DFT results

r2SCANh predicts that NaLiGeF6 (space group R3, No. 146) has a computed minimum direct band gap of 8.58 eV, a ρ_calc of 3.44 g/cm³ and a decomposition energy (negative if stable) of 33 meV atom⁻¹.

hybrid DFT (HSE06) gives Co2S3 (space group R-3c, No. 167) a computed minimum direct band gap of 0.96 eV.

r2SCANh gives CsLuO2 (space group P4/nmm, No. 129) a computed minimum direct band gap of 4.21 eV, a ρ_calc of 6.77 g/cm³ and a decomposition energy (negative if stable) of 30 meV atom⁻¹. Experiment gives CsLuO2 (phase not stated) a density of 7.8 g/cm³.

HSE06+D3 gives LuBrF2 (space group Cmcm, No. 63) a computed minimum direct band gap of 5.68 eV, a ρ_calc of 6.92 g/cm³ and a decomposition energy (negative if stable) of 126 meV atom⁻¹.